Formula  Space group  Functional  Remark  Result
BiYO$_{2}$Se  P2$_{1}$/m, no. 11  r²SCAN  -  bulk elastic modulus 88 GPa
PdNiLaSi$_{2}$  I-4m2, no. 119  r²SCAN  metallic, and in good metals electrons carry most of the heat  B/G 2.09; longitudinal wave velocity 5.49 km s⁻¹; v$_{t}$ 2.97 km s⁻¹; mean acoustic wave velocity 3.32 km s⁻¹; Debye temperature (Θ$_{D}$) 381 K; κ$_{min}$ 0.95 W m⁻¹ K⁻¹